DFT results

Calculations on TiVB2 (No. 38) (m/n superlattice, m = 1, n = 1) with r²SCAN yield a ΔHf of -0.89 eV/atom.